Computed values

| crystal | space group | system | functional | remark | result |
|---|---|---|---|---|---|
| columbite-type magnesium metavanadate | - | substitutional Ni on the Mg site, under the most favorable growth conditions for the defect | r2SCAN with HSE06 band edges | further charges may be stable | formation energy for E_F in the middle of the band gap 0.10 eV |
| K3AlP2 | P-1 | substitutional Si on the Al site, Wyckoff 2i, x = 0.34, y = 0.61, z = 0.99, growth conditions giving the defect its lowest formation energy | r2SCAN+rVV10 with HSE06 band edges | further charges may be stable | formation energy for E_F in the middle of the band gap -0.02 eV |
| Nb5Se4 | I4/m | Si at infinite dilution | r²SCAN | it replaces Se; with a chemical potential of -1.76 eV for the replaced atom | solution energy referenced to the solute's elemental chemical potential -1.03 eV |
| BaCN2 | R-3c | Ba vacancy, in the growth that favours it most | r2SCAN with HSE06 band edges | further charges may be stable; By its imaginary polar vibration the perfect crystal would distort at 0 K, and these numbers are for the undistorted form | formation energy for E_F in the middle of the band gap 4.10 eV |